Task: estimate the DFT-r2SCAN result for hexagonal HfFeSn (space group #189).
Answer: formation energy -0.2 eV per atom